Relaxed structures from a DFT study of Ge on La's site next to Ge on La's site in La2O3 (P-3m1)

They can include metastable forms, forms that only their symmetry keeps from distorting, and reference structures, such as a clean host or a free molecule. Many lattices were held, and may come from another functional. Learned potentials proposed many of the starting structures, and made any amorphous part.

A supercell with the defect (2 Ge, 46 La and 72 O atoms, charge +1, net moment 1 μB), relaxed in HSE06:
120
Lattice="0 13.6321 0 11.8057 -6.816 0 0 -6.816 -12.254" pbc="T T T"
O 11.802 -0.053 -12.252
O 3.897 0.04 -12.251
O 9.737 -3.035 -12.159
O 0.256 -0.224 -12.093
La 5.829 -7.96 -10.732
La 9.933 -7.946 -10.72
La 3.947 -4.591 -10.735
La 0.04 -4.547 -10.7
La 7.921 -4.456 -10.739
La 1.98 -1.177 -10.689
La 5.931 -1.091 -10.715
La 9.833 -1.094 -10.694
La 0.011 2.221 -10.701
La 3.909 2.234 -10.729
La 7.878 2.311 -10.745
La 1.942 5.668 -10.716
O 7.854 -9.025 -10.186
O 5.964 -5.679 -10.154
O 1.973 -5.683 -10.087
O 9.834 -5.656 -10.077
O 4.034 -2.329 -10.147
O 5.914 1.172 -10.116
O 9.851 1.244 -10.1
O 0.007 4.494 -10.084
O 3.928 4.505 -10.117
O 0.005 -2.342 -9.991
O 7.838 -2.242 -10.014
O 1.982 1.134 -10.028
O 7.872 2.281 -8.353
O 5.799 -7.899 -8.317
O 9.879 -7.915 -8.339
O 3.966 -4.61 -8.347
O 7.88 -4.525 -8.274
O 1.98 -1.146 -8.273
O 5.946 -1.057 -8.278
O 9.817 -1.061 -8.267
O 3.93 2.266 -8.267
O 2.013 5.672 -8.348
O 0.01 2.159 -8.243
O 0.025 9.053 -8.189
La 5.925 -5.651 -7.665
La 7.855 4.588 -7.685
La 9.818 -5.694 -7.642
La 0 -2.29 -7.574
La 3.979 -2.302 -7.642
La 11.802 -2.301 -7.649
La 7.883 -2.242 -7.623
La 1.994 1.086 -7.617
La 5.925 1.187 -7.639
La 9.84 1.196 -7.591
La 3.913 4.526 -7.64
La 1.986 7.918 -7.585
O 2.348 -3.256 -6.178
O 9.476 3.676 -6.242
O 0.11 6.34 -6.178
O 7.863 -6.865 -6.123
O 5.904 -3.381 -6.128
O 9.858 -3.351 -6.113
O 5.937 3.424 -6.146
O 0.001 -0.246 -6
O 3.961 -0.005 -6.046
O 7.952 0.114 -6.045
O 1.945 3.439 -6.045
O 3.738 6.893 -6.007
La 9.816 -8.027 -4.663
La 9.936 -1.053 -4.69
La 7.984 2.31 -4.683
La 3.844 -4.512 -4.621
La 7.86 -4.52 -4.613
La 11.792 -4.534 -4.565
La 1.972 -1.242 -4.614
La 5.919 -1.092 -4.576
O 10.34 1.421 -4.554
La 3.921 2.257 -4.592
La 1.891 5.671 -4.642
La 5.903 5.666 -4.566
O 11.787 3.988 -4.051
O 9.821 -5.69 -3.997
O 1.952 1.083 -3.956
O 3.938 4.533 -3.95
O 5.873 7.971 -3.976
O 1.486 8.198 -4.021
O 3.985 -2.257 -3.876
O 7.933 -2.237 -3.939
O 5.953 1.21 -3.918
O 11.712 -2.278 -3.817
Ge 11.725 2.218 -3.831
O 7.836 4.483 -3.845
O 9.928 5.664 -2.274
O 11.798 -4.568 -2.153
O 7.865 -4.547 -2.185
O 1.866 -1.227 -2.19
O 9.735 -0.678 -2.208
O 8.221 1.957 -2.221
O 3.905 2.262 -2.151
O 1.986 5.737 -2.233
O 3.816 9.029 -2.208
O 5.915 -1.11 -2.145
O 5.89 5.697 -2.145
O 11.584 2.146 -2.05
La 9.834 -5.719 -1.567
La 5.85 7.968 -1.555
La 3.924 -2.299 -1.521
La 7.86 -2.302 -1.55
La 1.93 1.075 -1.543
La 5.878 1.169 -1.545
La 0.02 4.569 -1.451
La 3.914 4.563 -1.546
La 7.923 4.551 -1.466
La 11.72 4.485 -1.379
La 1.888 7.909 -1.397
Ge 9.293 0.824 -1.321
O 8.013 0.1 -0.168
O 6.108 3.318 -0.15
O 5.879 -3.394 -0.107
O 9.848 -3.213 -0.124
O 3.94 -0.025 -0.019
O 1.9 3.457 -0.033
O 7.926 6.768 -0.045
O 1.874 10.116 -0.004
